Simulation summary

HSE06 hybrid DFT gives orthorhombic AuCdCsS2 (Cmme) a computed direct gap Eg^dir of 3.50 eV.